HSE06 on r²SCAN geometries predicts that AlAs (F-43m) with C on 6.25% of the Al sites (1.4×10²¹ cm⁻³) (periodic array of neutral dopants, at the undoped r2SCAN lattice, no spin-orbit coupling) (remark: not checked against measurements) has a calculated mean height above the valence band edge of the minority-spin impurity band in the forbidden gap of 1.85 eV, a calculated minority-spin in-gap impurity band minimum (energy above the VBM) of 1.46 eV, a calculated upper edge of the minority-spin impurity band in the gap, measured from the valence band maximum of 1.94 eV, a percentage occupancy of the spin-down (minority) impurity band in the gap of 7 %, a C character of the minority-spin in-gap impurity band of 23 % and a degree of localisation of the minority-spin in-gap impurity band on the atoms neighbouring C of 38 %.

TASK on r²SCAN geometries gives Si-doped InAlP₂ (P4̅m2), 1.56% Si_P, 3.4×10²⁰ cm⁻³ (ordered alloy, periodic array of neutral dopants, at the undoped r2SCAN lattice, no spin-orbit coupling) (remark: not checked against measurements) a calculated mean height above the valence band edge of the minority-spin impurity band in the forbidden gap of 0.32 eV, a calculated minority-spin in-gap impurity band minimum (energy above the VBM) of 0.21 eV, a calculated upper edge of the minority-spin impurity band in the gap, measured from the valence band maximum of 0.47 eV, a percentage occupancy of the spin-down (minority) impurity band in the gap of 1 %, a Si character of the minority-spin in-gap impurity band of 19 % and a degree of localisation of the minority-spin in-gap impurity band on the atoms neighbouring Si of 26 %.